RbYbHfF7 [Cmcm]
functional: r²SCAN
plasma frequency ωp: 0.39 eV
RMS Fermi velocity: 1.25 ×10⁵ m/s
λ × ρ0: 748 ×10⁻¹⁶ Ω m²
minimum plasma energy ħω_p: 0.39 eV
Drude plasma energy (maximum over directions): 0.41 eV
ρλ along the most favorable axis: 721 ×10⁻¹⁶ Ω m²

Li2V18O39 [C2/m, No. 12]
functional: r2SCAN+U
plasma frequency ωp: 0.92 eV
RMS Fermi velocity: 1.99 ×10⁵ m/s
λ × ρ0: 146 ×10⁻¹⁶ Ω m²
minimum plasma energy ħω_p: 0.07 eV
Drude plasma energy (maximum over directions): 1.59 eV
ρλ along the most favorable axis: 49.4 ×10⁻¹⁶ Ω m²

Mg2Rh3P [R-3m, No. 166]
functional: r²SCAN
plasma frequency ωp: 3.93 eV
RMS Fermi velocity: 4.13 ×10⁵ m/s
λ × ρ0: 14.5 ×10⁻¹⁶ Ω m²
minimum plasma energy ħω_p: 3.01 eV
Drude plasma energy (maximum over directions): 5.30 eV
ρλ along the most favorable axis: 8.47 ×10⁻¹⁶ Ω m²

YNi4Ge [Cmmm]
functional: r²SCAN
plasma frequency ωp: 4.37 eV
RMS Fermi velocity: 3.95 ×10⁵ m/s
λ × ρ0: 11.2 ×10⁻¹⁶ Ω m²
minimum plasma energy ħω_p: 3.81 eV
Drude plasma energy (maximum over directions): 5.03 eV
ρλ along the most favorable axis: 9.49 ×10⁻¹⁶ Ω m²

Zr6Sn2P [P-62m, No. 189]
functional: r²SCAN
plasma frequency ωp: 2.28 eV
RMS Fermi velocity: 3.83 ×10⁵ m/s
λ × ρ0: 37.3 ×10⁻¹⁶ Ω m²
minimum plasma energy ħω_p: 1.47 eV
Drude plasma energy (maximum over directions): 3.35 eV
ρλ along the most favorable axis: 17.3 ×10⁻¹⁶ Ω m²

Ce9YO20 [P-1, No. 2]
functional: r²SCAN
plasma frequency ωp: 1.16 eV
RMS Fermi velocity: 1.07 ×10⁵ m/s
λ × ρ0: 41.0 ×10⁻¹⁶ Ω m²
minimum plasma energy ħω_p: 1.10 eV
Drude plasma energy (maximum over directions): 1.24 eV
ρλ along the most favorable axis: 35.4 ×10⁻¹⁶ Ω m²

Rb3PbPu3Se8 [R-3m]
functional: r2SCAN+rVV10
plasma frequency ωp: 0.23 eV
RMS Fermi velocity: 0.33 ×10⁵ m/s
λ × ρ0: 398 ×10⁻¹⁶ Ω m²
minimum plasma energy ħω_p: 0.04 eV
Drude plasma energy (maximum over directions): 0.28 eV
ρλ along the most favorable axis: 269 ×10⁻¹⁶ Ω m²

WMoSn [I4/mmm, No. 139]
functional: r²SCAN
plasma frequency ωp: 3.11 eV
RMS Fermi velocity: 5.15 ×10⁵ m/s
λ × ρ0: 26.7 ×10⁻¹⁶ Ω m²
minimum plasma energy ħω_p: 1.08 eV
Drude plasma energy (maximum over directions): 3.74 eV
ρλ along the most favorable axis: 18.6 ×10⁻¹⁶ Ω m²

KB6 [Pm-3m, No. 221]
functional: r²SCAN
plasma frequency ωp: 4.60 eV
RMS Fermi velocity: 7.39 ×10⁵ m/s
λ × ρ0: 17.5 ×10⁻¹⁶ Ω m²

Sc4Pt3Au [R-3m]
functional: r²SCAN
plasma frequency ωp: 5.41 eV
RMS Fermi velocity: 6.37 ×10⁵ m/s
λ × ρ0: 11.4 ×10⁻¹⁶ Ω m²
minimum plasma energy ħω_p: 5.35 eV
Drude plasma energy (maximum over directions): 5.45 eV
ρλ along the most favorable axis: 11.3 ×10⁻¹⁶ Ω m²

LaCuBN [P4/nmm, No. 129]
functional: r²SCAN
plasma frequency ωp: 5.04 eV
RMS Fermi velocity: 5.59 ×10⁵ m/s
λ × ρ0: 11.3 ×10⁻¹⁶ Ω m²
minimum plasma energy ħω_p: 3.98 eV
Drude plasma energy (maximum over directions): 5.49 eV
ρλ along the most favorable axis: 9.64 ×10⁻¹⁶ Ω m²

Y2PdSi [Amm2, No. 38]
functional: r²SCAN
plasma frequency ωp: 2.62 eV
RMS Fermi velocity: 3.70 ×10⁵ m/s
λ × ρ0: 28.2 ×10⁻¹⁶ Ω m²
minimum plasma energy ħω_p: 1.43 eV
Drude plasma energy (maximum over directions): 3.38 eV
ρλ along the most favorable axis: 17.9 ×10⁻¹⁶ Ω m²

Y2Ru [P-62m, No. 189]
functional: r²SCAN
plasma frequency ωp: 1.40 eV
RMS Fermi velocity: 2.71 ×10⁵ m/s
λ × ρ0: 72.6 ×10⁻¹⁶ Ω m²
minimum plasma energy ħω_p: 1.25 eV
Drude plasma energy (maximum over directions): 1.46 eV
ρλ along the most favorable axis: 66.9 ×10⁻¹⁶ Ω m²

Ti4Rh3Ir [P4/mmm, No. 123]
functional: r²SCAN
plasma frequency ωp: 5.17 eV
RMS Fermi velocity: 3.63 ×10⁵ m/s
λ × ρ0: 7.55 ×10⁻¹⁶ Ω m²
minimum plasma energy ħω_p: 4.61 eV
Drude plasma energy (maximum over directions): 6.15 eV
ρλ along the most favorable axis: 5.80 ×10⁻¹⁶ Ω m²

Ca3Bi5 [I-4m2, No. 119]
functional: r2SCAN+rVV10
plasma frequency ωp: 3.22 eV
RMS Fermi velocity: 5.29 ×10⁵ m/s
λ × ρ0: 28.6 ×10⁻¹⁶ Ω m²
minimum plasma energy ħω_p: 2.22 eV
Drude plasma energy (maximum over directions): 3.62 eV
ρλ along the most favorable axis: 23.5 ×10⁻¹⁶ Ω m²

Pd5Al2 [Ibam]
functional: r²SCAN
plasma frequency ωp: 4.56 eV
RMS Fermi velocity: 6.13 ×10⁵ m/s
λ × ρ0: 15.3 ×10⁻¹⁶ Ω m²
minimum plasma energy ħω_p: 4.28 eV
Drude plasma energy (maximum over directions): 4.73 eV
ρλ along the most favorable axis: 14.2 ×10⁻¹⁶ Ω m²

CuGeAs2 [I-42d, No. 122]
functional: r²SCAN
plasma frequency ωp: 4.14 eV
RMS Fermi velocity: 5.12 ×10⁵ m/s
λ × ρ0: 16.8 ×10⁻¹⁶ Ω m²
minimum plasma energy ħω_p: 4.05 eV
Drude plasma energy (maximum over directions): 4.33 eV
ρλ along the most favorable axis: 15.7 ×10⁻¹⁶ Ω m²

TaNb5Ir2 [P-4m2]
functional: r²SCAN
plasma frequency ωp: 4.02 eV
RMS Fermi velocity: 4.65 ×10⁵ m/s
λ × ρ0: 15.0 ×10⁻¹⁶ Ω m²
minimum plasma energy ħω_p: 3.99 eV
Drude plasma energy (maximum over directions): 4.04 eV
ρλ along the most favorable axis: 14.7 ×10⁻¹⁶ Ω m²

SrPt2InSb [P2_1/m, No. 11]
functional: r²SCAN
plasma frequency ωp: 4.48 eV
RMS Fermi velocity: 5.98 ×10⁵ m/s
λ × ρ0: 15.5 ×10⁻¹⁶ Ω m²
minimum plasma energy ħω_p: 3.94 eV
Drude plasma energy (maximum over directions): 5.13 eV
ρλ along the most favorable axis: 11.5 ×10⁻¹⁶ Ω m²

Ta5Mo [C2/m, No. 12]
functional: r²SCAN
plasma frequency ωp: 6.74 eV
RMS Fermi velocity: 5.43 ×10⁵ m/s
λ × ρ0: 6.13 ×10⁻¹⁶ Ω m²
minimum plasma energy ħω_p: 5.21 eV
Drude plasma energy (maximum over directions): 7.63 eV
ρλ along the most favorable axis: 4.66 ×10⁻¹⁶ Ω m²

Zr2Ir4Zn3 [C2/m, No. 12]
functional: r²SCAN
plasma frequency ωp: 3.37 eV
RMS Fermi velocity: 4.24 ×10⁵ m/s
λ × ρ0: 20.1 ×10⁻¹⁶ Ω m²
minimum plasma energy ħω_p: 3.04 eV
Drude plasma energy (maximum over directions): 3.67 eV
ρλ along the most favorable axis: 17.4 ×10⁻¹⁶ Ω m²

Bi2SbAs [R-3m]
functional: r2SCAN+rVV10
plasma frequency ωp: 2.41 eV
RMS Fermi velocity: 6.90 ×10⁵ m/s
λ × ρ0: 67.9 ×10⁻¹⁶ Ω m²
minimum plasma energy ħω_p: 2.30 eV
Drude plasma energy (maximum over directions): 2.46 eV
ρλ along the most favorable axis: 65.4 ×10⁻¹⁶ Ω m²

CaAg2Ga2 [P4/nmm, No. 129]
functional: r²SCAN
plasma frequency ωp: 6.26 eV
RMS Fermi velocity: 8.15 ×10⁵ m/s
λ × ρ0: 10.6 ×10⁻¹⁶ Ω m²
minimum plasma energy ħω_p: 5.54 eV
Drude plasma energy (maximum over directions): 6.60 eV
ρλ along the most favorable axis: 9.38 ×10⁻¹⁶ Ω m²

CoPtP [F-43m]
functional: r²SCAN
plasma frequency ωp: 4.94 eV
RMS Fermi velocity: 6.14 ×10⁵ m/s
λ × ρ0: 12.8 ×10⁻¹⁶ Ω m²